{"compound": "Zn2CO4", "space_group": "Pnma, orthorhombic", "method": "G0W0 with the Bethe-Salpeter equation (from r2SCAN)", "calculated optical gap by G0W0 and the Bethe-Salpeter equation [eV]": 5.35, "energy of the lowest direct exciton by G0W0 and the Bethe-Salpeter equation [eV]": 5.39, "calculated binding energy of the exciton that the optical gap counts [eV]": 0.41}
{"compound": "Mg2ScAlO5", "space_group": "P6_3/mmc, hexagonal", "method": "G0W0 with the Bethe-Salpeter equation (from r2SCAN)", "calculated optical gap by G0W0 and the Bethe-Salpeter equation [eV]": 5.91, "energy of the lowest direct exciton by G0W0 and the Bethe-Salpeter equation [eV]": 5.91, "calculated binding energy of the exciton that the optical gap counts [eV]": 0.58}
{"compound": "Mg2OsH6", "space_group": "Fm-3m, cubic", "method": "G0W0 with the Bethe-Salpeter equation (from r2SCAN)", "calculated optical gap by G0W0 and the Bethe-Salpeter equation [eV]": 4.45, "energy of the lowest direct exciton by G0W0 and the Bethe-Salpeter equation [eV]": 4.47, "calculated binding energy of the exciton that the optical gap counts [eV]": 0.64}
{"compound": "Li2ZnCl4", "space_group": "I-42m, tetragonal", "method": "G0W0 with the Bethe-Salpeter equation (from r2SCAN)", "calculated optical gap by G0W0 and the Bethe-Salpeter equation [eV]": 6.97, "energy of the lowest direct exciton by G0W0 and the Bethe-Salpeter equation [eV]": 6.97, "calculated binding energy of the exciton that the optical gap counts [eV]": 1.24}
{"compound": "fluorite-type BaBr2", "space_group": "Fm-3m, cubic", "method": "G0W0 with the Bethe-Salpeter equation (from r2SCAN)", "remark": "estimated for the indirect exciton, with the direct one at 6.57 eV", "calculated optical gap by G0W0 and the Bethe-Salpeter equation [eV]": 6.32}